HSE06 hybrid DFT gives N on O's site with added H near the interface of amorphous SiO2 on amorphous InGaZnO4 (model 2) (1.8 Å into the amorphous SiO2 from interface 1) (remark: one site in one model; the passivant doesn't stay bonded at the defect) a net spin moment of the cell at charge +2 of 0.00 μ_B.
HSE06 hybrid DFT predicts that V_O near the SiO<sub>2</sub>/4H-SiC(1-100) interface (interface 2, depth 2.6 Å into a-SiO<sub>2</sub>, 2 silicon neighbors) (remark: one site in one model) has a net spin moment of the cell at charge +1 of 1 μ_B, a d<sub>min</sub>(Si–Si) across the vacancy, q = +1 of 3.03 Å and a largest atomic Hirshfeld spin population, on Si, charge state +1 of 0.30 μ_B.
HSE06 hybrid DFT gives near-interface V_N, Si<sub>3</sub>N<sub>4</sub> on the polar faces of GaN (3.4 Å into amorphous Si<sub>3</sub>N<sub>4</sub> from interface 1 (Ga face, (0001), of GaN), site bonded to 3 Si) (remark: one site in one model) a net spin moment of the cell at charge +1 of 0.00 μ_B and a d<sub>min</sub>(Si–Si) across the vacancy, q = +1 of 2.70 Å.
HSE06 hybrid DFT gives a Si dangling bond (backed by three O) near the interface of SiO2 on Si(001) (model 4) (3.8 Å into the amorphous SiO2 from interface 1) (remark: one site in one model) a net spin moment of the cell at charge -1 of 0.00 μ_B, a minimum bond length at the Si atom (Si–O bond), charge state -1 of 1.733 Å and an IAO atomic charge of Si for the defect in charge state -1 of 0.87 e.
HSE06 hybrid DFT gives Ir on W's site in free-standing monolayer 2H-WSe2 (remark: such sites, shapes and spins missed their lab check) an overall spin moment when the charge is 0 of 1 μ_B, an Ir–Se bond length to the nearest neighbor (q = 0) of 2.44 Å, an Ir Bader charge, charge state 0 of 0.02 e, an overall spin moment when the charge is -1 of 0.0 μ_B, an Ir–Se bond length to the nearest neighbor (q = -1) of 2.41 Å and an Ir Bader charge, charge state -1 of -0.04 e.
HSE06 hybrid DFT predicts that O vacancy with added N near the amorphous Al<sub>2</sub>O<sub>3</sub>/amorphous InGaZnO<sub>4</sub> interface (2.0 Å from interface 1 on the amorphous Al<sub>2</sub>O<sub>3</sub> side) (remark: one site in one model) has a net spin moment of the cell at charge +3 of 2 μ_B, a minimum bond length at the N atom (N–O bond), charge state +3 of 1.247 Å, an IAO atomic charge of N for the defect in charge state +3 of -0.04 e and a largest atomic Hirshfeld spin population, on N, charge state +3 of 1.21 μ_B.